DFT results

Formula  Space group  System  Functional  Share of the mode's kinetic energy (on the defect's Be)  Share of the mode's kinetic energy (on an N 1.80 Å from the defect's Be, the higher in share of 2 such)  Share of the mode's kinetic energy (on an N 1.80 Å from the defect's Be, the lower in share of 2 such)  Share of the mode's kinetic energy (on an N 1.76 Å from the defect's Si)  Share of the mode's kinetic energy (on an N 1.77 Å from the defect's Be)  Angle of the motion from the c axis (for the defect's Be) [degrees]
wurtzite GaN  P63mc  Be on Ga's site next to Si on Ga's site, charge 0, Cs symmetry, local vibrational mode: the 6th highest of 9, in a phonon gap  r²SCAN  0.27  0.23  0.21  0.04  0.04  82